DFT results

Task: estimate the DFT-r2SCAN result for Mg3NiIn (#12).
Answer: Bader partial charge averaged over Mg sites 1.37 e, Bader partial charge averaged over Ni sites -2.98 e and Bader partial charge averaged over In sites -1.12 e

Task: estimate the r2SCAN+rVV10 shifted to the HSE06 gap result for Hg2GeTe4 (#82).
Answer: zero-frequency electronic refractive index 3.52, optical permittivity ε_opt 12.4, refractive index at a wavelength of 589 nm 4.24, static electronic birefringence 0.048, optical anisotropy Δn (589 nm) 0.250 and photon energy hν at the 1 per micron onset of direct absorption 0.88 eV

Q: What does DFT-r2SCAN give for Fr2RbEuF6 (Fm-3m)?
A: The mean atomic volume is 23.6 Å3/atom.

Task: estimate the DFT-r2SCAN result for SrSiN2 (Cmce) (remark: elastically unstable).
Answer: ρ_calc 4.35 g/cc